Simulation summary

## thiophene adsorbed on amorphous SiO2 with 4.1 F per nm², molecular adsorption, coverage 0.69 nm⁻²
rev-vdW-DF2//r2SCAN+rVV10 results
remark: not checked against measurements; one small patch, and a learned potential made the glass; the surface is metastable, as it has a lower form
adsorption energy (negative if bound): -0.44 eV

## bilayer of α-In2Se3 (fourfold side up) on α-In2Se3 (fourfold side down) in AbBcA BcAaB stacking, stacking written from the bottom layer up, anion sites capitalized
DFT-LDA results
remark: not checked against measurements
interlayer spacing between the facing atomic planes: 2.677 Å
interlayer shear mode of rigid layers: 16.5 cm-1
interlayer breathing mode of rigid layers: 22.7 cm-1